First-principles data

According to r²SCAN on r²SCAN+rVV10 geometries, a surface Mo atom (bonded to 10 Mo, and to O and Mo of the adsorbate; level with the adsorbate-free surface's top heavy atom; one of 2 alike) beside reacted MoO2Cl2 (split into ClMo (on Mo), 2 × O (on Mo) and Cl (on Mo)) on bare (110)-oriented molybdenum surface (adsorption density 0.89 nm⁻²) (remark: other products may be lower) has a net Bader charge of the molybdenum atom in the ground state of 0.24 e and a Bader charge of Mo with the core hole (hole charge included) of -0.22 e.